DFT results

According to LAK on r2SCAN geometries, a Ga atom (bonded to 4 O at 1.79 to 1.92 Å) in amorphous In-Ga oxide (In:Ga = 1:5) (defect-free, quenched sample 5) (remark: such values missed their lab check; a learned potential made the glass) has a nuclear quadrupole coupling constant C_Q of ⁷¹Ga of 23.6 MHz.
According to HSE06 on r2SCAN geometries, a Ga atom (neighbours O at 1.83, 1.85, 1.86 and 1.87 Å; nearest metal Ga at 2.81 Å; 2.18 Å from the defect) at an O vacancy (charge +2; the missing O was bonded to 2 Ga and 1 Zn; nearest metals Ga at 2.0 Å, Zn at 2.2 Å, Ga at 2.2 Å, Ga at 2.9 Å and Ga at 2.9 Å) in amorphous phase of In-Ga-Zn-O with 1:3:2 cation stoichiometry (remark: such values missed their lab check; a learned potential made the glass) has a nuclear quadrupole coupling constant C_Q of ⁷¹Ga of 20.1 MHz and an asymmetry parameter of the nuclear quadrupole interaction of 0.27.
According to r2SCAN, a Ga atom (neighbours O at 1.89, 1.96, 2.00 and 2.01 Å; H at 1.63 Å; nearest metal Ga at 2.96 Å; 1.63 Å from the defect) at interstitial H (charge -1; as H on metal; nearest metals Ga at 1.6 Å, Ga at 1.8 Å, Ga at 2.9 Å, Ga at 3.1 Å and In at 3.2 Å) in amorphous InGaO_x (In/Ga = 1/2) (remark: such values missed their lab check; a learned potential made the glass; usually not the lowest form at this charge; includes a lasting rearrangement of the glass; the sign means little, as η is near 1) has a nuclear quadrupole coupling constant C_Q of ⁷¹Ga of -11.5 MHz and an asymmetry parameter of the nuclear quadrupole interaction of 0.95.
At the LAK on r2SCAN geometries level, a Ga atom (bonded to 5 O; to 4 O without the defect; 2.31 Å from the defect) at interstitial H (charge +1; as a hydroxyl; nearest metals Ga at 2.3 Å, Ga at 2.6 Å, Ga at 2.7 Å, Ga at 2.7 Å and Ga at 2.9 Å) in amorphous-phase Ga2O3 (remark: such values missed their lab check; a learned potential made the glass; the sign means little, as η is near 1) shows a nuclear quadrupole coupling constant C_Q of ⁷¹Ga of 17.1 MHz.
At the HSE06 on r2SCAN geometries level, a Ga atom (bonded to 4 O; 3.93 Å from the defect) at an O vacancy (charge +2; the missing O was bonded to 2 Ga and 1 Zn; nearest metals Ga at 2.0 Å, Ga at 2.4 Å, Zn at 2.7 Å, Ga at 3.5 Å and Ga at 3.7 Å) in amorphous Ga-Zn oxide (Ga:Zn = 1:1) (remark: such values missed their lab check; a learned potential made the glass) shows a nuclear quadrupole coupling constant C_Q of ⁷¹Ga of 25.9 MHz.
According to r2SCAN with semicore states, a Ga atom (bonded to 4 O at 1.84 to 1.89 Å) (the higher in coupling of 2 such) in amorphous GaZnO_x (Ga/Zn = 2/1) (pristine structure from quench run 5) (remark: such values missed their lab check; a learned potential made the glass) has a nuclear quadrupole coupling constant C_Q of ⁷¹Ga of -13.7 MHz.
At the r2SCAN level, a Ga atom (bonded to 5 O; 3.43 Å from the defect) at an O vacancy (charge 0; the missing O was bonded to 1 In and 3 Ga; nearest metals Ga at 1.5 Å, Ga at 2.0 Å, Ga at 2.4 Å, In at 2.5 Å and Ga at 3.2 Å) in amorphous phase of In-Ga-Zn-O with 1:4:1 cation stoichiometry (remark: such values missed their lab check; a learned potential made the glass; the sign means little, as η is near 1) shows a nuclear quadrupole coupling constant C_Q of ⁷¹Ga of -11.7 MHz and an asymmetry parameter of the nuclear quadrupole interaction of 0.97.
According to LAK on r2SCAN geometries, a Ga atom (bonded to 5 O; 2.64 Å from the defect) at interstitial H (charge -1; as a hydroxyl; nearest metals Zn at 2.4 Å, Ga at 2.6 Å, In at 2.7 Å, In at 2.8 Å and Ga at 3.0 Å) in amorphous phase of In-Ga-Zn-O with 2:3:1 cation stoichiometry (remark: such values missed their lab check; a learned potential made the glass; it may ionize in a larger cell; metals trap two of the electrons, and in HSE06 such forms are almost never as stable as charge +1; the sign means little, as η is near 1) has a nuclear quadrupole coupling constant C_Q of ⁷¹Ga of 10.8 MHz.
According to LAK on r2SCAN geometries, a Ga atom (bonded to 4 O; 3.78 Å from the defect) at an O vacancy (charge +2; the missing O was bonded to 1 In and 2 Ga; nearest metals Ga at 2.1 Å, Ga at 2.3 Å, In at 3.2 Å, In at 3.4 Å and Ga at 3.5 Å) in amorphous phase of In-Ga-Zn-O with 1:2:1 cation stoichiometry (remark: such values missed their lab check; a learned potential made the glass; the structure isn't a minimum in HSE06; includes a lasting rearrangement of the glass) has a nuclear quadrupole coupling constant C_Q of ⁷¹Ga of 15.4 MHz.
According to r2SCAN, a Ga atom (bonded to 4 O; 3.98 Å from the defect) at an O vacancy with one H 3.4 Å away (charge -1; as H on metal; the missing O was bonded to 2 In, 1 Ga and 1 Zn; the metals nearest to the vacant site are In at 1.9 Å, In at 1.9 Å, In at 2.5 Å, Zn at 2.5 Å and Ga at 3.3 Å) in amorphous phase of In-Ga-Zn-O with 3:1:1 cation stoichiometry (remark: such values missed their lab check; a learned potential made the glass; metals trap two of the electrons, and in HSE06 such forms are almost never as stable as charge +1; the sign means little, as η is near 1) has a nuclear quadrupole coupling constant C_Q of ⁷¹Ga of 10.4 MHz and an asymmetry parameter of the nuclear quadrupole interaction of 0.95.
At the LAK on r2SCAN geometries level, a Ga atom (neighbours O at 1.92, 1.95, 2.06 and 2.09 Å; H at 1.54 Å; nearest metal Ga at 3.02 Å; 1.54 Å from the defect) at an O vacancy holding one H (charge -1; as H on metal; the missing O was bonded to 3 Ga; nearest metals Ga at 1.6 Å, Ga at 1.7 Å, Ga at 2.1 Å, Ga at 3.2 Å and Ga at 3.6 Å) in amorphous GaZnO_x (Ga/Zn = 5/1) (remark: such values missed their lab check; a learned potential made the glass; metals trap two of the electrons; the sign means little, as η is near 1) shows a nuclear quadrupole coupling constant C_Q of ⁷¹Ga of 22.0 MHz and an asymmetry parameter of the nuclear quadrupole interaction of 0.96.
At the LAK on r2SCAN geometries level, a Ga atom (bonded to 4 O; 3.87 Å from the defect) at interstitial H (charge +1; as a hydroxyl; nearest metals In at 2.4 Å, Ga at 2.4 Å, Ga at 2.5 Å, In at 2.6 Å and In at 3.8 Å) in amorphous In-Ga oxide (In:Ga = 1:1) (remark: such values missed their lab check; a learned potential made the glass) shows a nuclear quadrupole coupling constant C_Q of ⁷¹Ga of 16.5 MHz.
According to HSE06 on r2SCAN geometries, a Ga atom (bonded to 5 O; 3.34 Å from the defect) at interstitial H (charge -1; as H on metal; nearest metals Zn at 1.6 Å, Ga at 1.8 Å, In at 2.8 Å, In at 3.1 Å and In at 3.3 Å) in amorphous phase of In-Ga-Zn-O with 2:1:2 cation stoichiometry (remark: such values missed their lab check; a learned potential made the glass; usually not the lowest form at this charge) has a nuclear quadrupole coupling constant C_Q of ⁷¹Ga of -17.1 MHz.
At the LAK on r2SCAN geometries level, a Ga atom (neighbours O at 1.79, 1.86 and 1.90 Å; H at 1.59 Å; nearest metal Zn at 3.00 Å; 1.59 Å from the defect) at an O vacancy holding one H (charge -1; as H on metal; the missing O was bonded to 1 Ga and 3 Zn; nearest metals Ga at 1.7 Å, Zn at 1.8 Å, Zn at 2.3 Å, Zn at 2.6 Å and Zn at 3.1 Å) in amorphous GaZnO_x (Ga/Zn = 1/5) (remark: such values missed their lab check; a learned potential made the glass; it may ionize in a larger cell; metals trap two of the electrons, and in HSE06 such forms are almost never as stable as charge +1) shows a nuclear quadrupole coupling constant C_Q of ⁷¹Ga of -20.0 MHz and an asymmetry parameter of the nuclear quadrupole interaction of 0.61.
According to LAK on r2SCAN geometries, a Ga atom (bonded to 4 O; 3.19 Å from the defect) at an O vacancy (charge +2; the missing O was bonded to 1 In and 2 Ga; nearest metals In at 2.2 Å, Ga at 2.4 Å, Ga at 3.2 Å, In at 3.7 Å and Ga at 3.8 Å) in amorphous phase of In-Ga-Zn-O with 3:2:1 cation stoichiometry (remark: such values missed their lab check; a learned potential made the glass) has a nuclear quadrupole coupling constant C_Q of ⁷¹Ga of 21.6 MHz.
According to LAK on r2SCAN geometries, a Ga atom (bonded to 4 O; 3.45 Å from the defect) at interstitial H (charge +1; as a hydroxyl; nearest metals Ga at 2.5 Å, Zn at 2.5 Å, Zn at 2.8 Å, Ga at 3.0 Å and Zn at 3.3 Å) in amorphous GaZnO_x (Ga/Zn = 1/2) (remark: such values missed their lab check; a learned potential made the glass; includes a lasting rearrangement of the glass) has a nuclear quadrupole coupling constant C_Q of ⁷¹Ga of 18.3 MHz.